Simulation summary

Compound, Space group, Method, Result
Ti2VIr, P4_2/mmc, r2SCAN, real dielectric function ε1(633 nm) -7.3; imaginary permittivity ε″ at 633 nm 33
ordered Sr4.5Ca0.5Si3, I4/m, HSE06, calculated band gap Eg 0.00 eV